Computed values

crystal & system & theory & remark & segregation energy from a substitutional site in bulk Ru (negative if bound) [eV] \\
\hline
Sb at the symmetric [1-210] tilt grain boundary with (10-12) boundary plane in hcp Ru & Ru substitutional site, 3.4 Å off the boundary plane, 1 solute/0.69 nm² & r²SCAN & this method missed its lab check & -0.09 \\